Simulation summary

r²SCAN run on TiPd12Sn3 in P4/mmm, neutral Pd-on-Sn antisite (site 2 of 2), 32-atom cell finished: average outward movement of the atoms coordinating the defect site = -0.007 Å, maximum atomic displacement in the host lattice = 0.076 Å
TM run on Cd₃HgZnS₅ in P1, Cu dopant on a Cd site (site 1 of 3), 1 out of 9 (remark: doubtful: it includes the strain energy of another functional's geometry) finished: substitution energy = 1.48 eV
rev-vdW-DF2 run on ordered NbAs₀.₅P₀.₅ in Pc (remark: doubtful) finished: computed energy gap between occupied and unoccupied states = 0.097 eV
LDA run on Mg₂ZrO₄ in Fd-3m, neutral Mg vacancy, 28 atoms/cell finished: cell spin magnetic moment = 2 Bohr magnetons, maximum spin magnetic moment on a single atom = 0.345 Bohr magnetons
r²SCAN+D3(BJ)-ATM run on Mg3RhAg2 in P-3m1 finished: volume per atom = 16.5 Å³/atom
HSE06 run on LaPdAuGe₂ in P4/nmm (remark: doubtful: it includes the strain energy of another functional's geometry) finished: enthalpy of formation = -0.85 eV per atom
HSE12s run on Ga₄Al₂AsSb₅ in C2 finished: computed E_g^dir = 1.209 eV
r²SCAN run on Ag₄Zn in C2/m, Mg dopant on a Zn site, 1 out of 7 finished: substitution energy = -0.42 eV
r²SCAN run on LaPdGe₂ in Cmcm, (001) slab, 4.4 Å thick finished: mean distance to the closest neighbouring atom = 2.664 Å, height difference between the highest and lowest nuclei in the film = 2.295 Å, shortest interatomic distance d_min = 2.442 Å
r²SCAN run on Cr₈Ru₅ in R-3m, (10-11) slab, 11.8 Å thick finished: electron work function = 4.44 eV
mBEEF run on La₂Cu₂Ga in C2/m, Au dopant on a Cu site, 1 out of 14 finished: density of states N(E) averaged over approximately E_F ± 0.4 eV = 0.814 states/eV per atom
PBEsol run on Mn₂Fe₅Ni₇ in P4/mmm finished: a-axis lattice constant = 2.452 Å, cell length c = 24.87 Å
HSE06 run on LuAuSi in P-6m2, (11-20) slab, 8.5 Å thick finished: density of states N(E) averaged over approximately E_F ± 0.2 eV = 0.381 states/eV per atom
MACE-MPA-0 (machine-learned potential) run on V₂Co₂Au in P4/mbm, (100) slab, 6.8 Å thick finished: surface energy per unit area = 2.14 J/m2
MACE-MPA-0 (machine-learned potential) run on Sc₃InO in R-3m, P dopant on an O site, 1 out of 7 finished: substitution energy = 4.16 eV
HSE06 run on K₂AuCoO₄ in Pm finished: computed maximum bandgap in the neighbourhood of the Fermi energy = 3.631 eV, computed energy gap between occupied and unoccupied states = 3.631 eV, maximum spin magnetic moment on a single atom = 1.744 Bohr magnetons
WC run on BaPb₃Ca₄Te₈ in I4/mmm (remark: doubtful: it includes the strain energy of another functional's geometry) finished: BaCaTe₂–PbCaTe₂ mixing energy (P4/mmm endmembers as reference) = 5.731 meV atom⁻¹
PBEsol run on Ba₂HfZrS₆ in P4mm finished: volume per atom = 24.5 Å³/atom
BLYP run on Nb₂WCrC₂ in P4mm, (110) slab, 8.9 Å thick finished: density of states N(E) averaged over approximately E_F ± 0.2 eV = 0.718 states/eV per atom
PBEsol run on GaS in R-3m, Ti substituting for Ga, 1 in 14 finished: cell spin magnetic moment = 1 Bohr magnetons, maximum spin magnetic moment on a single atom = 1.026 Bohr magnetons
PET-OMat-S (machine-learned potential) run on LiMoS₂ in P-1, N dopant on a S site (site 3 of 4), 1 out of 24 finished: substitution energy = 1.69 eV
HSE06 run on RbPbTlBr₆ in P312 finished: enthalpy of formation = -1.07 eV per atom
PBEsol run on CuTiO₃ (copper titanate) in P-1, neutral Ti-on-Cu antisite defect, 30 atoms/cell finished: computed energy gap between occupied and unoccupied states = 0.000 eV
PET-OMat-S (machine-learned potential) run on Sr₃CaAu₂Zn₆ in Pm finished: Voigt–Reuss–Hill shear modulus = 16.25 GPa, aggregate Young's modulus Y (VRH) = 41.66 GPa, highest Γ-point phonon frequency of the simulation cell = 169.8 cm⁻¹, Voigt-Reuss-Hill Poisson ratio ν_VRH = 0.282, v_L (polycrystal) = 2.961 km/s, v_t (polycrystal) = 1.632 km/s